First-principles data

crystal & space group & system & method & remark & highest optical phonon frequency at Γ [cm^-1] \\
\hline
VTl$_2$F$_4$ & I4/mmm, tetragonal & +2.4% (001) biaxial strain & PET-OMat-S (machine-learned potential) & without LO-TO splitting & 364 \\